Calculated properties

1. zinc-blende GeSi [F-43m], Rh on Ge's site, with the pure elements as reservoirs: HSE06 (remark: not converged with the cell's size; a hybrid suits this metal reservoir poorly; not checked against measurements) defect formation energy with E<sub>F</sub> halfway between the VBM and CBM 0.32 eV, thermodynamically stable charge state at E<sub>F</sub> = E<sub>VBM</sub> + E<sub>g</sub>/2 0.00 e, formation energy at the VBM for charge state +1 0.00 eV, formation energy at the VBM for charge state 0 0.32 eV, formation energy at the VBM for charge state -1 1.01 eV
2. wurtzite GaN with Li on 4.17% of the cation sites and P on 4.17% of the cation sites, stress-free, one quasi-random Ga44Li2P2N48 cell: LDA (remark: not checked against measurements) thickness-mode electromechanical coupling coefficient kt² 1.6 %
3. diamond cubic Si, osmium interstitial (Os<sub>i</sub>), charge -1, spin 1/2, about D2d symmetry, nucleus: Si with 4 Si at 2.35 to 2.38 Å and 1 Os at 2.70 Å, 2.7 Å from the atom with the most spin, mean of 4 alike: HSE06 Voronoi atomic spin population ρ 0.008 electrons, s contribution to the site's PAW-sphere spin magnetisation -0.001 electrons, site-projected net spin of p character (PAW sphere) -0.007 electrons, d-projected spin magnetization within the atom's PAW sphere 0.006 electrons
4. rhodium (111) surface, bare before adsorption, with 4.0 × 10¹⁴ H atoms/cm² adsorbed, reaction H(g) → H(surface), 0.75 nm² surface cell: RPBE//r2SCAN+rVV10 (remark: r2SCAN+rVV10 missed its lab check; r2SCAN+rVV10's magnetism here may be an artefact) cumulative average reaction energy up to this coverage, starting from zero -2.65 eV
5. gas-phase ion-pair formation e⁻ + SiCpF2 → SiCpF⁺ + F⁻ + e⁻: ωB97M-V//ωB97X-D3(BJ) (remark: not checked against measurements) thermodynamic energy threshold E<sub>thr</sub> at 0 K 9.10 eV
6. clean NiSi(010) surface (indexed in Pnma with b as the shortest axis), surface Ni atom (bonded to 4 Si, and to Br of the adsorbate; 0.2 Å above the adsorbate-free surface's top heavy atom) beside reacted SiBr4 (split into Br3Si (on Ni and Si) and Br (on Si)), adsorbate coverage of 0.89 per nm²: PBEsol ΔSCF on r2SCAN+rVV10 geometries (remark: its lab check passed, but had no case like this; the thin slab distorts; the surface is metastable, as it has a lower form; its calibration, in a metal, may not carry over; other products may be lower) Ni 2p3/2 BE (vs. E<sub>F</sub>, one-point calibration to experiment) 852.85 eV
7. low-density a-InGaZnO<sub>4</sub> model with ρ = 4.75 g·cm⁻³, O vacancy (charge +1; the missing O was bonded to 1 Ga and 2 Zn; nearest metals Ga at 1.8 Å, Zn at 2.6 Å, Zn at 2.8 Å, In at 3.0 Å and Ga at 3.7 Å): LAK on r2SCAN geometries (remark: not checked against measurements; a learned potential made the glass; this form is never the stable one in HSE06) rms EPR linewidth ΔB<sub>rms</sub> (whole pattern, In, Ga and H hyperfine structure) 121.2 mT, square root of the second central moment of the full EPR spectrum due to In, Ga and H hyperfine interactions without the nucleus contributing most 3.9 mT, fractional spin participation ratio in a supercell of approximately 170 atoms 0.025
8. gas-phase reaction WOCl → WO + Cl: RPBE//PBE0-D3(BJ) (remark: spin-orbit coupling is treated only roughly; a ground state's spin is unsure) reaction enthalpy at 298 K 431.4 kJ/mol